Relaxed structures from a DFT study of SiH2I2 adsorbed on a free monolayer of WSe2

They can include metastable forms and reference structures, such as a clean host or a free molecule. Learned potentials proposed many of the starting structures, and made any amorphous part.

A slab (H2I2Se32SiW16), relaxed in r2SCAN+rVV10 with the first atom held:
53
Lattice="13.1999 0 0 -6.5999 11.4314 0 0 0 24" pbc="T T F"
Se 1.65 0.953 5
Se 4.953 0.955 5
Se 8.251 0.954 5.003
Se 11.551 0.953 5.002
Se 0 3.811 5.001
Se 3.301 3.812 5.001
Se 6.602 3.811 5.004
Se 9.9 3.811 5.002
Se -1.647 6.668 4.999
Se 1.652 6.67 5.001
Se 4.952 6.668 5.002
Se 8.251 6.669 5
Se -3.298 9.53 4.998
Se 0.002 9.527 5.001
Se 3.303 9.526 5.002
Se 6.601 9.526 5.002
W 0.001 1.906 6.666
W 3.301 1.905 6.663
W 6.601 1.905 6.669
W 9.901 1.907 6.667
W -1.65 4.764 6.666
W 1.649 4.764 6.664
W 4.951 4.764 6.667
W 8.252 4.765 6.667
W -3.296 7.623 6.66
W 0.002 7.622 6.665
W 3.302 7.621 6.667
W 6.602 7.621 6.667
W -4.949 10.479 6.665
W -1.648 10.481 6.664
W 1.652 10.479 6.665
W 4.952 10.479 6.667
Se 1.652 0.953 8.329
Se 4.949 0.953 8.331
Se 8.254 0.951 8.33
Se 11.551 0.954 8.331
Se 0 3.812 8.33
Se 3.298 3.809 8.326
Se 6.602 3.812 8.332
Se 9.9 3.812 8.334
Se -1.649 6.67 8.329
Se 1.651 6.669 8.33
Se 4.952 6.668 8.334
Se 8.257 6.674 8.325
Se -3.298 9.527 8.328
Se 0.001 9.528 8.33
Se 3.301 9.527 8.331
Se 6.602 9.526 8.332
H 4.662 4.167 11.034
I 6.707 1.85 11.963
I 7.213 5.852 12.045
Si 5.611 4.019 12.156
H 4.927 4.077 13.463
